intermetallic Zr2Pt2GaAl in P-6m2, no. 187 | r2SCAN | lattice parameter along the a axis: 4.478 Å | c-axis length: 5.942 Å | density ρ: 10.77 g cm⁻³ | average nearest-neighbor distance ⟨dNN⟩: 2.705 Å
scandium indium nitride Sc2InN3 in P-3m1, no. 164, under an applied pressure of 8 GPa | PBEsol | lowest ω_opt(Γ) (< 0 if imaginary): 132.2 1/cm | average κL at 300 K: 17.78 W/(m K) | lattice contribution to the thermal conductivity normal to the c axis at 300 K: 19.98 W/(m K) | lattice thermal conductivity κL along c at 300 K: 13.38 W/(m K) | isotopically pure lattice thermal conductivity κ_pure at 300 K, averaged over x, y and z: 17.80 W/(m K)
Mn3HgTe4 in P1 | HSE12s | total magnetic moment per atom: 0.00 μB/atom
KNa2CuO2 in I4/mmm | optB88-vdW | calculated bandgap: 1.70 eV
Al4O4I3Br in Cm, no. 8 | r2SCAN+D3(BJ) | electron band mass: 0.60 mₑ
antiperovskite Sr3SnO in Pm-3m, no. 221, -1.6% [001] uniaxial strain | PBEsol+D3 (remark: without LO-TO splitting) | maximum zone-center phonon frequency (no LO-TO splitting): 308 1/cm
RbK4CuO2S in P4/mmm, no. 123 | HSE06 | calculated bandgap: 2.69 eV
AuLi4 in I4/mmm, on the lattice of AuMg4 | PET-MAD-S 1.6 (machine-learned potential) (remark: doubtful: it relaxed to a cell whose proportions differ from the given one's by over 8%; without LO-TO splitting) | maximum zone-center phonon frequency (no LO-TO splitting): 382 1/cm
Ga3AlSbAs3 in Pm, no. 6 | PBEsol | enthalpy of formation: -0.27 eV atom⁻¹
MnAl2Pd9 in P-3m1 | PBEsol | Poisson's ratio νH in the Hill approximation: 0.354 | longitudinal acoustic velocity (polycrystalline average): 5.089 km s⁻¹ | polycrystalline transverse sound velocity: 2.418 km s⁻¹ | θD^el: 334.0 K
Mg2PbSe4 in I-42m | r2SCAN (remark: doubtful) | static dielectric constant ε0: 9.6
VRu2Ga in Fm-3m | HSE06 (remark: doubtful: it includes the strain energy of another functional's geometry) | enthalpy of formation: -0.74 eV atom⁻¹
barium lutetium sulfide Ba3Lu2S6 in I4/mmm, no. 139 | r2SCAN+D3(BJ)-ATM | calculated minimum direct energy gap: 1.833 eV
Ge7C in Cm, no. 8, at the lattice parameters of Si7C | LDA | density of states within about 0.2 eV of the Fermi energy: 0.094 states/eV per atom
MgV2I6 in C2/m | rVV10 | lowest ω_opt(Γ) (< 0 if imaginary): 43.16 1/cm
calcium manganese silver germanide Ca2Mn3AgGe4 in C222, no. 21 | LDA | total magnetic moment per atom: 1.07 μB/atom